Task: estimate the SevenNet-l3i5+D3(BJ) (machine-learned potential) result for a sheet of WS2 (space group P63/mmc) (2 layers).
Answer: cleavage energy 0.56 J/m²

Task: estimate the DFT (PBEsol) result for orthorhombic Hf3 N8 Si3 (space group Imm2).
Answer: calculated band gap 1.32 eV

Task: estimate the Stillinger-Weber (force field) result for rhombohedral ordered CdS₀.₂₅Se₀.₂₅Te₀.₅ (space group R3m).
Answer: volume 29.9 Å³ per atom

Q: What does HSE06 hybrid DFT give for a 2D sheet of trigonal Ge2 S5 Sc2 (space group P3̄m1) (2 layers)?
A: The ionization potential is 6.22 eV.

Q: What does DFT (PBE) give for Zr_Nb in orthorhombic ordered Ta₀.₅Nb₀.₅N (space group Pmma) (1 in 8)?
A: The substitution energy is -0.97 eV.

Task: estimate the DFT (PBEsol) result for Pd substituting for Au (2-fold site) in Au2P3 (space group C2/m) (1 in 12).
Answer: substitution energy -0.25 eV

Task: estimate the rVV10 result for Sb_Se (site 1 of 2) in γ-GaSe (under -1% of biaxial strain in the (0001) plane, 1 in 14) (remark: doubtful: it includes the strain energy of another functional's geometry).
Answer: substitution energy 2.04 eV

Q: What does PBE+D3(BJ) give for a 2D sheet of trigonal S1 Se1 Zr1 (space group P3m1) (3 layers)?
A: The mean electron effective mass is 0.43 electron masses.

Task: estimate the DFT (PBEsol) result for hexagonal La1 Pt2 Zn3 (space group P6/mmm).
Answer: formation energy -0.70 eV per atom

Q: What does rev-vdW-DF2 give for a 2D sheet of orthorhombic ordered Sn₀.₅Ge₀.₅S (space group Pmc2₁) (2 layers) (remark: doubtful)?
A: The ionization potential is 4.49 eV.

Q: What does DFT (PBE) give for the (001) surface of Ta2C (space group Fd-3m) (4.4 Å film)?
A: The density of states within about 0.2 eV of the Fermi level is 0.652 states/eV per atom.

Task: estimate the PET-MAD-S 1.6 (machine-learned potential) result for TiTaGe2Si2 (space group C2).
Answer: bulk modulus 144 GPa

Q: What does DFT (PBEsol) give for N_O in double perovskite Ba₂CaOsO₆ (16.7% N)?
A: The density of states within about 0.4 eV of the Fermi level is 0.286 states/eV per atom, the spin polarisation near the Fermi level is 12.77 %, the net spin moment of the cell is 0.457 μB and the largest spin moment on one atom is 0.259 μB.

Task: estimate the DFT (PBEsol) result for rhombohedral Pb4 Se5 Sn1 (space group R3̄m).
Answer: formation energy -0.52 eV per atom

Q: What does DFT (PBEsol) give for a (100)-oriented surface of orthorhombic Ba1 O1 S1 Zn1 (space group Cmcm) (9.8 Å film)?
A: The surface energy is 0.80 J/m².

Q: What does r2SCAN meta-GGA give for the (11-20) surface of In3NPAs (space group P3m1) (4.0 Å film)?
A: The surface energy is 0.40 J/m².

Task: estimate the r2SCAN meta-GGA result for a (001)-oriented surface of orthorhombic Ce1 O6 Th2 (space group Immm) (11.7 Å film).
Answer: electron affinity 2.67 eV

Q: What does DFT-LDA give for monoclinic ordered Cu₂MnSi₀.₅Ge₀.₅S₄ (space group Pm)?
A: The hole mass (harmonic mean over directions) is 0.511 m_e and the largest spin moment on one atom is 4.273 μB.

Task: estimate the rVV10 result for a sheet of PbBr2 (space group P63mc) (3 layers) (remark: doubtful).
Answer: ionization potential 6.95 eV

Task: estimate the DFT (PBEsol) result for Co_Cu in 3R-CuInO₂ (1 in 7).
Answer: net spin moment of the cell 2.072 μB and largest spin moment on one atom 1.981 μB

Q: What does DFT (PBEsol) give for a (001)-oriented surface of orthorhombic N2 O1 Zr2 (space group Pnma) (8.4 Å film)?
A: The electron affinity is 3.74 eV.

Q: What does DFT-LDA give for HfNbCN (space group R3m)?
A: The density of states within about 0.2 eV of the Fermi level is 0.337 states/eV per atom and the mean Fermi velocity is 6.575 10⁵ m/s.

Task: estimate the DFT (PBE) result for the (001) surface of monoclinic HfO2 (space group P21/c) (7.8 Å film) (remark: doubtful: the cells may differ in a second way, such as a distortion that only some of them made, so their differences needn't come from the stated change).
Answer: ionization potential 6.96 eV

Task: estimate the DFT (PBEsol) result for the (11-20) surface of MgO2 (space group R-3m) (4.8 Å film).
Answer: mean distance to the nearest neighbour 1.652 Å, distance between the film's outermost nuclei 3.076 Å and shortest distance between two atoms 1.475 Å

Q: What does PET-OMat-S+D3(BJ) (machine-learned potential) give for Teᵢ⁰ in chalcopyrite CuGaTe₂ (space group I4̄2d) (32-atom cell, from the pure elements)?
A: The formation energy is 2.28 eV.

When In2O3 (R-3c) is measured, a = 5.49, c = 14.52 Å (corundum type) and the density is 7.31 g/cm³ (rhombohedral, calculated from the unit cell).
Task: estimate the DFT (PBE) result for rh-In₂O₃.
Answer: lattice constant a 5.578 Å, lattice constant c 14.75 Å, density 6.960 g/cm³, mean distance to the nearest neighbour 2.156 Å and shortest distance between two atoms 2.156 Å

Task: estimate the DFT (PBEsol) result for S substituting for O (4-fold site) in HgZnO2 (space group P3m1) (1 in 18).
Answer: calculated gap between filled and empty levels 0.000 eV and calculated widest gap near the Fermi level 0.356 eV

Task: estimate the DFT (PBE) result for O_N (next to 2 Ge and 1 Si) in hexagonal ordered Ge₁.₅Si₁.₅N₄ (space group P6̄) (1 in 16).
Answer: lattice constant a 7.953 Å, lattice constant c 3.027 Å, mean distance from the doped site to its 3 nearest neighbours 1.895 Å and change in volume per atom 1.506 %

Q: What does DFT (PBE) give for Hf_Ta in ferroelectric LiTaO₃ (space group R3c) (25% Hf)?
A: The lattice constant a is 5.215 Å, the lattice constant c is 14.11 Å, the mean distance from the doped site to its 6 nearest neighbours is 2.080 Å and the change in volume per atom is 2.205 %.

Experimentally, SnO2 (P42/mnm) has an ionisation energy of 7.9 eV (valence band maximum relative to vacuum).
Task: estimate the LAK result for a (001)-oriented surface of α-PbO2-type SnO₂ (space group Pbcn) (13.1 Å film).
Answer: ionization potential 7.58 eV

Task: estimate the r2SCAN meta-GGA result for RuNiGe2 (space group P4/mmm).
Answer: calculated band gap 0.00 eV

Q: What does DFT (PBEsol) give for Ge_Sn⁰ (next to 4 Ge) in rhombohedral ordered Sn₀.₂₅Ge₀.₆₂₅Si₀.₁₂₅ (space group R3m) (32-atom cell, from the pure elements)?
A: The formation energy is -0.10 eV.